DFT-HSE06 gives Ca_{Mg} in ordered Mg₀.₇₅Cd₀.₂₅Te (#215) (ordered phase of the alloy) a distance from the Ca atom to its nearest neighbour, Te (charge 0) of 3.01 Å and a displacement of the Ca atom from the lattice site (charge 0) of 0.02 Å.